DFT results

| crystal | system | method | remark | result |
|---|---|---|---|---|
| noncrystalline SiO$_2$ surface with 4.1 OH per 100 Å² | etch step (*O)3SiF + H2(g) → (*O)2SiHF + *OH (H2 breaking the Si-O back bond), attack on the 1.63 Å bond of the Si with pre-reaction bonds to F (1.58 Å) and O (1.60, 1.61, 1.63 Å), in a cell of 1.45 nm² | transition-state theory on HSE06-D3(BJ)//r²SCAN+rVV10 | r2SCAN+rVV10 missed its lab check on barriers; one patch of a glass that a learned potential made; one site of one small amorphous model; the reference surface relaxed to a lower form; the surface is metastable, as it has a lower form | log10 of the elementary-step rate per free surface site in s⁻¹ from the gas at p = 1 Torr and T = 25 °C -36.5; log10 of the elementary-step rate per free surface site in s⁻¹ from the gas at p = 1 Torr and T = 250 °C -19.2; log10 of the elementary-step rate per free surface site in s⁻¹ from the gas at p = 1 Torr and T = 600 °C -10.0 |
| an O vacancy in a stack of amorphous Al2O3 between TiN(001) electrodes | 6.8 Å from the electrode's outer plane at interface 2, in the amorphous Al2O3, at a site bonded to 3 Al, 8.6×10¹³ per cm² | HSE06 | one site in one model; not checked against measurements | formation energy at the Fermi energy of the electrode, using the O$_2$ molecule as the chemical potential reference 6.08 eV; scavenging energy of this site's O into the electrode onto an inner N site, the displaced N moving towards or into the interface (negative if favorable) 6.94 eV; energy change on transferring O from this site to a pre-existing N vacancy in the gate metal (negative if favorable) 2.06 eV; E(O moved to nearer interface) − E(O at this site) 1.83 eV |
| gas-phase Br-loss channel [CHF$_2$Br]⁺ → [CHF$_2$]⁺ + Br | - | ωB97M-V//ωB97X-D3(BJ) | not checked against measurements | 0 K dissociation energy 0.63 eV |
| loss of one F atom from adsorbed AlH$_2$F to the surface, forming AlH$_2$* and F*, on Al-terminated RuAl(100) | - | rev-vdW-DF2 | this method missed its lab check | E$_{TS}$ − E$_{IS}$, with the adsorbed reactant as initial state 0.77 eV; TS energy vs. gas-phase reactant -1.60 eV |